Relaxed structures from a DFT study of interstitial H at the Al core of the 30° Shockley partial in AlSb (F-43m)

They can include metastable forms and reference structures, such as a clean host or a free molecule. Learned potentials proposed many of the starting structures, and made any amorphous part.

The defect in the dipole's cell (Al288HSb288, charge +1), relaxed in r2SCAN:
577
Lattice="23.3494 -21.4254 1.0394 22.1577 21.4254 -0.9375 0 0 17.4789" pbc="T T T"
Sb 13.615 10.227 -0.366
Al 16.152 11.122 -0.255
Al 31.29 11.134 -0.339
Sb 18.728 6.681 -0.204
Sb 26.305 6.666 -0.176
Al 21.256 7.561 -0.17
Al 28.814 7.562 -0.233
Sb 21.225 10.235 -0.188
Sb 28.784 10.23 -0.243
Al 23.749 11.12 -0.185
Sb 16.181 13.807 -0.225
Al 18.719 14.691 -0.157
Al 26.267 14.687 -0.183
Sb 23.866 3.101 -0.085
Al 18.801 4.009 -0.132
Al 26.375 3.994 -0.108
Sb 23.75 13.796 -0.149
Sb 18.792 17.371 -0.081
Sb 26.298 17.361 -0.108
Al 21.329 18.28 -0.053
Al 24.01 0.431 0.044
Sb 14.12 -0.49 0.138
Al 16.576 0.455 0.053
Al 14.142 -3.17 0.297
Al 29.26 -3.141 0.269
Sb 31.906 -7.579 0.435
Sb 34.467 -3.946 0.445
Al 11.681 -6.868 0.493
Sb 11.711 -4.239 0.503
Sb 9.133 -7.637 0.634
Al 34.443 -6.656 0.584
Al 6.643 -3.153 0.764
Al 37.024 -3.078 0.894
Sb 6.693 -0.461 0.922
Al 4.245 0.484 1.028
Sb 44.875 -0.462 1.138
Al 42.373 0.451 1.194
Sb 37.163 -0.403 1.302
Sb 4.609 3.139 1.31
Al 7.178 4.008 1.391
Sb 7.237 6.686 1.496
Al 37.573 4.096 1.602
Sb 37.618 6.753 1.645
Al 9.789 7.542 1.709
Sb 12.441 3.069 1.829
Sb 35.069 3.269 1.817
Al 32.567 7.641 1.819
Sb 32.561 10.295 1.832
Al 12.344 11.161 1.789
Sb 14.91 6.676 1.889
Sb 30.081 6.691 1.944
Sb 17.426 10.242 1.944
Sb 10.433 -0.671 1.993
Al 14.969 4 1.963
Al 30.135 4.02 2.023
Sb 22.524 6.669 2.023
Al 17.445 7.565 1.968
Al 25.043 7.555 2.012
Sb 25.009 10.228 1.996
Al 19.958 11.125 1.995
Al 27.524 11.115 1.952
Sb 19.969 13.802 2.034
Sb 27.517 13.785 1.983
Al 22.498 14.693 2.046
Sb 20.077 3.112 2.076
Sb 27.641 3.105 2.083
Al 22.598 3.996 2.091
Sb 22.564 17.37 2.123
Al 25.086 18.279 2.104
Sb 25.285 -0.465 2.24
Sb 32.73 -0.463 2.173
Al 27.785 0.434 2.222
Al 22.921 -17.39 2.342
Sb 17.739 -0.45 2.297
Al 12.82 0.444 2.255
Al 20.248 0.445 2.252
Sb 20.398 -18.298 2.374
Sb 22.99 -14.715 2.431
Al 25.52 -13.826 2.447
Al 22.986 -6.691 2.449
Sb 22.926 -4.018 2.379
Al 17.88 -3.122 2.405
Al 25.447 -3.136 2.388
Al 17.974 -13.796 2.495
Sb 17.974 -11.129 2.526
Sb 25.543 -11.149 2.481
Al 28.078 -10.268 2.534
Al 20.493 -10.246 2.479
Sb 20.465 -7.575 2.463
Sb 28.068 -7.589 2.508
Al 15.418 -6.702 2.546
Sb 15.378 -4.029 2.497
Sb 30.559 -4.025 2.49
Al 33.085 -3.099 2.545
Al 30.604 -6.705 2.595
Al 10.397 -3.285 2.614
Al 35.044 0.725 2.608
Sb 33.164 -11.188 2.703
Al 12.93 -10.278 2.67
Sb 12.917 -7.618 2.706
Sb 35.705 -7.566 2.81
Al 7.87 -6.759 2.834
Sb 7.884 -4.095 2.898
Al 38.256 -6.716 2.989
Sb 38.327 -4.029 3.049
Al 8.155 0.454 2.995
Al 40.887 -3.149 3.148
Sb 3.077 -0.464 3.219
Al 0.587 0.459 3.268
Sb 41.139 -0.474 3.363
Al 38.648 0.413 3.435
Sb 8.5 3.078 3.56
Sb 38.804 3.109 3.722
Al 36.362 7.627 3.848
Al 11.078 3.907 3.945
Sb 11.073 6.609 3.923
Al 33.858 4.193 4.011
Sb 33.827 6.829 3.995
Al 13.604 7.558 4.047
Sb 13.599 10.255 4.007
Al 31.299 11.15 4.037
Al 28.822 7.573 4.137
Sb 28.791 10.243 4.128
Al 16.14 11.132 4.114
Sb 16.258 3.108 4.186
Sb 31.418 3.125 4.182
Al 18.792 3.999 4.243
Sb 18.723 6.674 4.168
Sb 26.313 6.672 4.196
Al 21.252 7.559 4.201
Sb 21.227 10.235 4.181
Al 23.751 11.124 4.185
Sb 16.147 13.815 4.158
Sb 23.762 13.802 4.217
Al 18.693 14.688 4.219
Al 26.283 14.696 4.185
Sb 23.874 3.105 4.287
Al 26.381 3.999 4.263
Sb 18.788 17.366 4.286
Sb 26.338 17.376 4.262
Al 21.319 18.275 4.318
Sb 21.541 -0.455 4.431
Sb 29.022 -0.463 4.436
Al 16.413 0.446 4.45
Al 24.044 0.436 4.423
Al 31.509 0.438 4.37
Sb 24.166 -18.291 4.519
Al 26.704 -17.387 4.541
Al 19.149 -17.39 4.574
Sb 26.78 -14.712 4.635
Al 21.734 -13.818 4.624
Sb 24.251 -7.581 4.642
Sb 19.151 -4.017 4.586
Sb 26.728 -4.026 4.594
Al 21.662 -3.125 4.557
Al 29.253 -3.129 4.64
Sb 13.882 -0.47 4.564
Sb 19.215 -14.713 4.659
Al 29.32 -13.827 4.71
Sb 21.749 -11.143 4.661
Sb 29.357 -11.145 4.733
Al 24.274 -10.256 4.662
Al 16.719 -10.246 4.722
Sb 16.695 -7.58 4.714
Al 19.208 -6.688 4.651
Al 26.779 -6.702 4.674
Al 14.099 -3.138 4.672
Sb 14.212 -11.148 4.819
Sb 31.92 -7.562 4.8
Sb 34.485 -3.923 4.768
Al 31.899 -10.257 4.863
Al 11.621 -6.689 4.873
Sb 11.589 -3.995 4.888
Sb 9.125 -7.611 5.009
Al 34.465 -6.64 4.993
Al 6.707 -3.16 5.131
Al 37.067 -3.114 5.235
Sb 6.966 -0.477 5.236
Al 35.112 0.729 5.235
Al 4.435 0.452 5.366
Sb 44.834 -0.467 5.531
Sb 37.432 -0.475 5.641
Al 42.349 0.455 5.585
Sb 4.636 3.123 5.67
Al 7.194 4 5.74
Al 37.61 4.108 5.92
Sb 7.247 6.681 5.852
Sb 37.632 6.762 6.006
Sb 35.127 3.249 6.128
Al 9.794 7.547 6.068
Sb 12.399 3.045 6.221
Al 32.568 7.643 6.2
Sb 32.562 10.296 6.212
Al 12.332 11.234 6.156
Al 14.945 3.977 6.337
Sb 14.897 6.659 6.252
Sb 30.084 6.688 6.314
Al 17.435 7.558 6.336
Sb 17.42 10.237 6.308
Al 27.522 11.113 6.323
Sb 20.082 3.113 6.444
Al 30.145 4.013 6.355
Sb 22.525 6.67 6.392
Al 25.044 7.555 6.38
Sb 25.007 10.227 6.366
Al 19.954 11.121 6.362
Sb 19.975 13.8 6.393
Sb 27.511 13.782 6.359
Al 22.503 14.694 6.408
Sb 32.958 -0.337 6.512
Sb 27.648 3.107 6.453
Al 22.601 3.998 6.46
Sb 22.565 17.372 6.488
Al 25.089 18.285 6.463
Sb 17.764 -0.457 6.601
Sb 25.296 -0.462 6.635
Al 20.264 0.445 6.589
Al 27.801 0.437 6.619
Sb 20.394 -18.293 6.739
Al 22.917 -17.385 6.713
Sb 22.989 -14.711 6.801
Al 25.516 -13.814 6.818
Sb 20.466 -7.571 6.84
Al 22.987 -6.689 6.823
Sb 15.38 -4.036 6.838
Sb 22.927 -4.016 6.756
Sb 30.597 -3.992 6.842
Al 17.882 -3.127 6.76
Al 25.449 -3.134 6.763
Al 33.107 -2.987 6.823
Al 12.667 0.427 6.806
Al 17.985 -13.789 6.857
Sb 17.979 -11.123 6.899
Sb 25.546 -11.138 6.85
Al 28.081 -10.254 6.906
Al 20.497 -10.242 6.851
Sb 28.068 -7.573 6.871
Al 15.425 -6.707 6.9
Al 30.604 -6.683 6.945
Al 12.931 -10.281 7.001
Sb 12.922 -7.623 6.999
Sb 33.174 -11.185 7.064
Al 7.864 -6.767 7.22
Al 10.372 -3.279 7.191
Sb 35.601 -7.5 7.309
Sb 7.862 -4.108 7.308
Al 38.182 -6.733 7.371
Sb 38.35 -4.045 7.413
Al 40.894 -3.152 7.517
Sb 3.113 -0.455 7.522
Al 0.613 0.457 7.603
Al 7.998 0.483 7.551
Sb 10.367 -0.663 7.805
Sb 41.119 -0.473 7.769
Al 38.655 0.498 7.808
Sb 8.461 3.11 7.95
Sb 38.817 3.162 8.079
Al 36.366 7.641 8.204
Al 11.054 3.924 8.326
Al 33.851 4.102 8.316
Sb 11.063 6.622 8.293
Sb 33.856 6.76 8.349
Sb 13.606 10.243 8.343
Al 13.603 7.553 8.406
Al 31.291 11.135 8.413
Sb 31.4 3.137 8.549
Sb 18.726 6.683 8.535
Al 28.816 7.563 8.503
Sb 28.785 10.231 8.498
Al 16.144 11.128 8.483
Sb 16.175 13.812 8.497
Sb 16.276 3.11 8.551
Al 18.799 4.011 8.607
Al 26.381 3.996 8.63
Sb 26.307 6.668 8.567
Al 21.254 7.563 8.569
Sb 21.224 10.237 8.55
Al 23.747 11.122 8.554
Sb 23.75 13.797 8.588
Al 18.712 14.691 8.578
Al 26.267 14.688 8.556
Sb 26.297 17.362 8.635
Sb 23.871 3.103 8.657
Sb 18.791 17.372 8.662
Al 21.329 18.279 8.692
Sb 21.501 -0.453 8.809
Sb 29.156 -0.443 8.784
Al 24.015 0.432 8.797
Al 16.573 0.455 8.792
Al 31.684 0.479 8.751
Sb 24.171 -18.293 8.883
Al 19.174 -17.375 8.945
Al 26.71 -17.392 8.899
Al 21.652 -3.123 8.928
Sb 14.117 -0.49 8.877
Sb 19.221 -14.703 9.028
Sb 26.78 -14.717 8.995
Al 21.741 -13.812 8.995
Sb 21.755 -11.138 9.03
Al 24.28 -10.251 9.033
Sb 24.261 -7.576 9.012
Al 19.196 -6.684 9.023
Al 26.791 -6.696 9.046
Sb 19.137 -4.012 8.959
Sb 26.75 -4.016 8.959
Sb 34.559 -3.78 8.984
Al 14.141 -3.17 9.037
Al 29.279 -3.119 8.988
Al 29.323 -13.841 9.071
Sb 29.354 -11.158 9.099
Al 16.71 -10.244 9.091
Sb 16.68 -7.575 9.088
Sb 14.191 -11.121 9.187
Al 31.895 -10.267 9.215
Sb 31.857 -7.58 9.156
Al 11.681 -6.866 9.235
Sb 11.71 -4.238 9.244
Sb 9.134 -7.635 9.381
Al 6.641 -3.152 9.506
Al 34.263 -6.418 9.577
Al 37.087 -3.093 9.57
Sb 6.692 -0.46 9.665
Al 4.244 0.484 9.775
Sb 44.883 -0.464 9.899
Sb 37.314 -0.421 9.936
Al 42.385 0.451 9.957
Sb 4.607 3.139 10.051
Al 7.177 4.009 10.13
Sb 7.236 6.687 10.234
Al 37.629 4.105 10.294
Al 34.977 0.675 10.432
Sb 37.624 6.759 10.367
Al 9.788 7.546 10.444
Sb 35.107 3.287 10.524
Al 12.351 11.15 10.513
Sb 12.439 3.07 10.566
Sb 14.909 6.677 10.615
Al 32.584 7.613 10.551
Sb 32.569 10.273 10.575
Sb 10.433 -0.671 10.73
Al 14.967 4.002 10.697
Al 30.139 4.025 10.729
Sb 30.087 6.693 10.683
Al 17.443 7.566 10.706
Al 25.04 7.557 10.749
Sb 17.424 10.244 10.679
Sb 25.007 10.229 10.735
Al 19.957 11.126 10.733
Al 27.523 11.116 10.691
Sb 27.516 13.786 10.723
Sb 20.075 3.112 10.814
Sb 27.651 3.1 10.818
Al 22.596 3.998 10.828
Sb 22.522 6.67 10.761
Sb 19.973 13.804 10.766
Al 22.501 14.693 10.784
Al 25.083 18.279 10.848
Sb 32.832 -0.695 10.937
Al 27.841 0.428 10.945
Sb 22.56 17.37 10.869
Sb 17.734 -0.452 11.036
Sb 25.324 -0.461 10.977
Al 12.819 0.445 10.993
Al 20.241 0.445 10.99
Sb 20.4 -18.296 11.113
Al 22.924 -17.392 11.085
H 33.379 -5.638 11.079
Sb 22.937 -4.014 11.119
Al 17.879 -3.123 11.144
Al 25.461 -3.132 11.126
Sb 22.986 -14.718 11.172
Al 17.984 -13.794 11.227
Al 25.515 -13.833 11.187
Sb 25.534 -11.159 11.221
Al 20.496 -10.243 11.218
Sb 20.469 -7.572 11.204
Al 22.991 -6.688 11.19
Sb 15.377 -4.032 11.237
Sb 30.535 -4.05 11.207
Al 33.212 -3.919 11.231
Sb 17.977 -11.128 11.263
Al 28.066 -10.283 11.273
Sb 28.033 -7.613 11.253
Al 15.418 -6.705 11.286
Al 30.557 -6.728 11.318
Sb 33.164 -11.183 11.433
Al 12.932 -10.284 11.407
Sb 12.918 -7.624 11.445
Al 10.397 -3.285 11.354
Sb 35.745 -7.589 11.543
Al 7.868 -6.757 11.577
Sb 7.883 -4.094 11.639
Al 38.273 -6.725 11.725
Al 8.157 0.455 11.735
Sb 38.318 -4.029 11.779
Al 40.874 -3.15 11.887
Sb 3.075 -0.464 11.968
Al 0.584 0.457 12.026
Sb 41.072 -0.464 12.109
Al 38.599 0.512 12.153
Sb 8.5 3.079 12.299
Sb 38.805 3.168 12.467
Al 36.374 7.61 12.583
Al 11.078 3.907 12.684
Al 33.813 4.123 12.726
Sb 11.072 6.61 12.66
Sb 33.848 6.77 12.731
Sb 13.611 10.233 12.729
Al 13.61 7.541 12.78
Al 31.301 11.141 12.772
Sb 16.255 3.109 12.923
Sb 31.379 3.122 12.923
Sb 18.72 6.673 12.905
Sb 26.312 6.671 12.932
Al 21.249 7.559 12.939
Al 28.819 7.573 12.872
Sb 21.226 10.234 12.919
Sb 28.791 10.242 12.866
Al 16.147 11.129 12.854
Al 23.75 11.123 12.924
Sb 16.179 13.817 12.888
Al 26.282 14.695 12.924
Al 31.597 0.456 13.015
Sb 23.873 3.105 13.021
Al 18.79 3.999 12.98
Al 26.38 3.999 12.992
Sb 23.762 13.801 12.957
Al 18.715 14.694 12.956
Sb 18.769 17.376 13.034
Sb 26.34 17.374 13.001
Al 24.044 0.435 13.143
Al 21.307 18.277 13.062
Sb 21.54 -0.456 13.162
Sb 29.097 -0.466 13.165
Al 16.409 0.447 13.188
Sb 24.164 -18.293 13.264
Al 19.173 -17.378 13.317
Al 26.702 -17.389 13.284
Sb 19.151 -4.02 13.325
Sb 26.747 -4.024 13.332
Al 21.663 -3.127 13.293
Sb 13.879 -0.471 13.302
Sb 19.214 -14.705 13.401
Sb 26.777 -14.715 13.376
Al 21.737 -13.815 13.365
Al 29.318 -13.834 13.449
Sb 21.748 -11.14 13.401
Al 24.275 -10.255 13.402
Sb 24.249 -7.579 13.389
Al 19.206 -6.691 13.39
Al 26.778 -6.703 13.42
Al 14.098 -3.14 13.411
Al 29.282 -3.138 13.373
Sb 29.354 -11.154 13.471
Al 16.718 -10.255 13.461
Sb 16.694 -7.587 13.454
Sb 31.915 -7.575 13.527
Sb 14.209 -11.163 13.557
Al 31.896 -10.265 13.595
Al 11.621 -6.694 13.612
Sb 11.589 -3.998 13.627
Sb 34.521 -4.017 13.609
Sb 9.126 -7.618 13.746
Al 34.482 -6.71 13.713
Al 6.707 -3.159 13.87
Al 37.058 -3.166 13.983
Sb 6.971 -0.477 13.976
Al 4.441 0.451 14.106
Sb 37.33 -0.474 14.32
Sb 44.794 -0.463 14.274
Al 42.296 0.456 14.339
Sb 4.637 3.122 14.411
Al 7.195 3.997 14.481
Sb 7.246 6.677 14.592
Al 37.627 4.111 14.696
Sb 37.622 6.763 14.759
Al 9.794 7.537 14.81
Al 35.068 0.705 14.868
Sb 35.099 3.31 14.915
Al 32.574 7.619 14.934
Sb 32.564 10.276 14.941
Al 12.35 11.128 14.905
Sb 12.4 3.044 14.96
Sb 14.898 6.656 14.995
Sb 17.423 10.234 15.047
Al 14.947 3.974 15.078
Al 30.12 4.019 15.108
Sb 22.524 6.669 15.129
Sb 30.08 6.688 15.05
Al 17.436 7.554 15.076
Al 25.042 7.554 15.117
Sb 25.006 10.226 15.104
Al 19.957 11.12 15.101
Al 27.521 11.112 15.061
Sb 19.98 13.8 15.135
Sb 27.51 13.78 15.098
Al 22.507 14.693 15.149
Sb 20.081 3.112 15.181
Sb 27.631 3.101 15.186
Al 22.6 3.997 15.195
Sb 22.565 17.371 15.224
Al 25.089 18.284 15.2
Sb 17.762 -0.457 15.337
Sb 32.794 -0.477 15.32
Al 20.262 0.444 15.321
Al 27.788 0.429 15.319
Sb 25.286 -0.468 15.351
Sb 20.383 -18.296 15.491
Al 22.912 -17.388 15.458
Sb 22.983 -14.714 15.543
Sb 22.928 -4.019 15.493
Al 17.88 -3.128 15.498
Al 25.45 -3.138 15.495
Al 12.668 0.427 15.546
Al 17.982 -13.794 15.605
Al 25.513 -13.819 15.558
Sb 17.974 -11.128 15.641
Sb 25.542 -11.144 15.59
Al 28.079 -10.265 15.644
Al 20.493 -10.245 15.592
Sb 20.462 -7.574 15.582
Sb 28.074 -7.585 15.615
Al 15.423 -6.711 15.639
Al 22.982 -6.692 15.567
Sb 15.379 -4.039 15.576
Sb 30.576 -4.026 15.598
Al 12.931 -10.291 15.74
Sb 12.92 -7.632 15.737
Al 30.618 -6.714 15.691
Al 33.117 -3.144 15.673
Sb 33.164 -11.195 15.806
Sb 35.724 -7.612 15.934
Al 10.373 -3.281 15.929
Al 7.863 -6.769 15.955
Sb 7.863 -4.109 16.045
Al 38.257 -6.717 16.11
Sb 38.313 -4.022 16.197
Al 40.871 -3.146 16.272
Sb 3.11 -0.456 16.255
Al 0.61 0.458 16.332
Al 8.002 0.482 16.29
Sb 10.37 -0.665 16.547
Sb 41.017 -0.46 16.511
Al 38.515 0.486 16.633
Sb 8.463 3.109 16.691
Sb 38.785 3.151 16.863
Sb 11.064 6.618 17.036
Al 36.357 7.635 16.967
Al 11.056 3.921 17.068
Al 33.816 4.113 17.147
Sb 33.839 6.767 17.103
Al 13.607 7.537 17.158
Sb 16.277 3.111 17.293
Sb 31.366 3.134 17.294
Sb 21.497 -0.454 17.541
Sb 29.038 -0.473 17.522
Al 31.511 0.472 17.473
Sb 24.172 -18.293 17.622
Al 26.712 -17.391 17.638
Al 19.152 -17.386 17.696
Sb 26.781 -14.716 17.735
Al 21.732 -13.819 17.738
Sb 19.134 -4.013 17.696
Sb 26.733 -4.028 17.701
Al 21.649 -3.125 17.664
Sb 19.21 -14.711 17.776
Al 29.325 -13.842 17.812
Sb 29.357 -11.158 17.839
Sb 21.75 -11.144 17.771
Al 24.276 -10.257 17.773
Al 16.706 -10.247 17.834
Sb 16.676 -7.577 17.828
Sb 24.259 -7.583 17.754
Al 19.191 -6.686 17.763
Al 26.79 -6.704 17.785
Sb 14.186 -11.126 17.931
Al 31.899 -10.274 17.968
